Al2 C1 Nb3(001) surface [P4132], film thickness 7.1 Å by DFT-PBEsol => E_vac − EF 3.99 eV
Co1 Si2 Zr2(010) surface [C2/m], film thickness 7.7 Å by hybrid DFT (HSE06) => E_vac − EF 4.20 eV
Rh1 Ta2 Zr2(110) surface [I4/mmm], film thickness 9.4 Å by BEEF-vdW => E_vac − EF 4.33 eV
In1 Mn1 Ni2(110) surface [Fm-3m], film thickness 4.2 Å by DFT-PBEsol => E_vac − EF 4.48 eV
Co1 Ir3 Si2(110) surface [Pmc21], film thickness 10.4 Å by DFT-PBEsol => E_vac − EF 5.05 eV
ZrNb2CN2 [P-3m1], (10-10) surface, 10.9 Å film by TM => E_vac − EF 4.10 eV
In1 Ir4 Se8(001) surface [F-43m], film thickness 5.3 Å by DFT-PBEsol => E_vac − EF 4.50 eV
Ni8ZnSi2 [Immm], (001) surface, 5.3 Å film by hybrid DFT (HSE06) (remark: doubtful) => E_vac − EF 4.60 eV
Zr4CoNi [I422], (100) surface, 9.5 Å film by hybrid DFT (HSE06) => E_vac − EF 2.71 eV
Rh4 Sc1(110) surface [I4/m], film thickness 12.9 Å by hybrid DFT (HSE06) => E_vac − EF 4.63 eV
Os1 Sb1 Ta1(110) surface [F-43m], film thickness 13.1 Å by DFT (LDA) => E_vac − EF 4.58 eV
Fe3 Ir8(100) surface [C2/m], film thickness 12.2 Å by hybrid DFT (HSE06) (remark: doubtful) => E_vac − EF 4.94 eV
V2WSi2, (100) film, about 10 Å thick (on the ordered crystal's own axes), with Mo for the outermost V by DFT-PBEsol => E_vac − EF 4.72 eV
MnP-type PtSi(110) surface, film thickness 7.6 Å by r²SCAN+SOC => E_vac − EF 4.87 eV [observed: PtSi (Pnma): work function = 5.4 eV (300 K)]
Ag4 Cu1, film, in (0001) orientation,, ~11 Å thick ({111} of the parent cubic lattice), outermost Ag replaced by Li by HISS (remark: doubtful) => E_vac − EF 3.61 eV
C4 Ta1 W2 Zr1(010) surface [P21/m], film thickness 7.8 Å by r²SCAN+SOC => E_vac − EF 3.97 eV
WRu2Si [P4/mmm], (110) surface, 6.0 Å film by HSEsol+SOC => E_vac − EF 4.91 eV
Ag3 In1 Zn3(0001) surface [P63/m], film thickness 7.0 Å by DFT (r2SCAN) => E_vac − EF 4.45 eV
ScNbGe, (001) film, about 7 Å thick (on the ordered crystal's own axes) by DFT (LDA) => E_vac − EF 2.79 eV
Au2 Ir1 Zn5(100) surface [I4/mmm], film thickness 10.0 Å by DFT (r2SCAN) (remark: doubtful: the cells may differ in a second way, such as a distortion that only some of them made, so their differences needn't come from the stated change) => E_vac − EF 4.60 eV
full-Heusler HfPd2Sn(110) surface, film thickness 11.5 Å by DFT (r2SCAN) => E_vac − EF 4.33 eV
SnSi3C [R3m], (11-20) surface, 7.4 Å film by optPBE-vdW => E_vac − EF 4.70 eV
RhAl2 [P-62m], (10-10) surface, 12.3 Å film by MVS => E_vac − EF 4.65 eV
Ga1 In5 Se5 Te1, neutral In vacancy defect (site 3 of 5) in a sheet, 36 atoms per supercell by DFT (LDA) (remark: doubtful) => E_vac − EF 5.65 eV
Al2 O1 Sc6(111) surface [Fm-3m], film thickness 15.2 Å by DFT-PBEsol => E_vac − EF 3.89 eV
Cu3 Ga6 La2(10-10) surface [P-62m], film thickness 19.7 Å by DFT-PBEsol (remark: doubtful: the cells may differ in a second way, such as a distortion that only some of them made, so their differences needn't come from the stated change) => E_vac − EF 3.62 eV
Cu2Sb2S5 [C2/m], sheet, 1 layer by HSE06+D3(BJ) => E_vac − EF 6.27 eV
La1 Ni4 Zn2(100) surface [I4/mmm], film thickness 9.3 Å by hybrid DFT (HSE06) => E_vac − EF 3.85 eV
Sn1 Te3(100) surface [P4/nmm], film thickness 6.6 Å by DFT (r2SCAN) => E_vac − EF 4.38 eV
Hf3 P1(110) surface [I-4], film thickness 15.0 Å by optB88-vdW => E_vac − EF 3.62 eV
Rh1 Ru1 Zr4(101) surface [P4/mmm], film thickness 15.6 Å by OFR2 => E_vac − EF 3.03 eV
C4 Mo2 Nb1 Ti1(010) surface [C2/m], film thickness 6.1 Å by hybrid DFT (HSE06) => E_vac − EF 4.10 eV